First-principles data

Ba<sub>2</sub>In<sub>7</sub>Si (P-4m2, #115); DFT-r2SCAN; ΔH<sub>f</sub>: -0.4 eV/atom
Rb<sub>2</sub>BaZn<sub>2</sub>S<sub>4</sub> (C2/m, #12); r2SCAN+rVV10; ΔH<sub>f</sub>: -1.4 eV/atom
MgTi<sub>4</sub>Zn<sub>5</sub> (P4/mmm, #123); DFT-r2SCAN; ΔH<sub>f</sub>: -0.2 eV/atom
Ba<sub>2</sub>Zn<sub>3</sub>Al<sub>4</sub>Sn (P-4m2, #115); DFT-r2SCAN; ΔH<sub>f</sub>: -0.3 eV/atom
Na<sub>4</sub>Au<sub>2</sub>SbAs (Amm2, #38); DFT-r2SCAN; ΔH<sub>f</sub>: -0.6 eV/atom
YSc<sub>3</sub>Hf (Pmma, #51); DFT-r2SCAN; ΔH<sub>f</sub>: 0.1 eV/atom
Ba<sub>4</sub>Pu<sub>3</sub>MoO<sub>12</sub> (P-1, #2); r2SCAN+U; ΔH<sub>f</sub>: -3.2 eV/atom
CsLa<sub>2</sub>Ag<sub>3</sub>S<sub>5</sub> (Cmcm, #63); r2SCAN+rVV10; ΔH<sub>f</sub>: -1.5 eV/atom